First-principles data

## Mg3CdTe4 (space group P-43m), interstitial P, an ordered alloy
r2SCAN+rVV10 results
shortest P–Cd separation, defect charge +1: 2.50 Å
shortest P–Te separation, defect charge 0: 2.43 Å
shortest P–Cd separation, defect charge -1: 2.48 Å